Computed values

1. monoclinic ScAsO4 (space group P21/c, No. 14): GGA-PBEsol volume 10.5 Å³/atom
2. trigonal SrLaAl2Si2 (space group P-3m1, No. 164): LAK volume 24.2 Å³/atom
3. rhombohedral SrPd2Zn (space group R-3m, No. 166): GGA-PBEsol volume 21.1 Å³/atom
4. orthorhombic InGaPAs (space group Pmc21, No. 26): GGA-PBEsol volume 23.9 Å³/atom
5. YVOSe2 (space group C2/m), at 2.5 GPa: r²SCAN volume 17.5 Å³/atom
6. orthorhombic SrEuPt2Ge6 (space group Amm2, No. 38): GGA-PBEsol volume 19.9 Å³/atom
7. tetragonal ZnYPd2 (space group P4/mmm, No. 123): PET-OMat-S (machine-learned potential) volume 18.1 Å³/atom
8. rhombohedral MgTiN2 (space group R-3m, No. 166): DFT-LDA volume 9.4 Å³/atom
9. rhombohedral KRhSe2 (space group R-3m, No. 166): PET-OMat-S (machine-learned potential) volume 23.4 Å³/atom
10. cubic VNi3Se4 (space group P-43m, No. 215): r²SCAN volume 19.7 Å³/atom
11. tetragonal MgAg2Cu (space group I4/mmm, No. 139), +1.2% biaxial strain in the (110) plane: DFT-LDA volume 15.2 Å³/atom
12. cubic Nb3CrC4 (space group Pm-3m, No. 221), +2% biaxial strain in the (001) plane: r²SCAN volume 11.2 Å³/atom